| Crystal | System | Theory | Remark | Result |
|---|---|---|---|---|
| pristine Ru(0001) | reaction Ru(PhEt)(Et-chd) → Ru(PhEt)* + Et-chd* (Ru(PhEt)(Et-chd) = (1-ethyl-1,4-cyclohexadiene)(ethylbenzene)ruthenium) at a full inhibitor layer of aniline (bound by aniline → C6H6N* + ½ H2; 1.9 per nm²), 1.57 nm² cell | rev-vdW-DF2//r2SCAN+rVV10 | not checked against measurements; a spectator ligand has slipped on or left its metal; its electronic state is in doubt; the inhibitors move aside, over an unknown barrier | reaction energy (from the separated reactants to the adsorbed products) 0.00 eV |
| the reaction CH3CH2CH2C* → CH3CH2CHC* + H* on Mo(110) | - | rev-vdW-DF2 | not checked against measurements | reaction energy (each species adsorbed separately) -0.22 eV |